When SnSi2C3 [P63mc] is calculated with GLLB-SC, the hole mass (harmonic mean over directions) is 0.483 m_e.

We ran DFT-PBEsol on In2ScAlO6 [#187] and found that its bulk modulus is 179 GPa.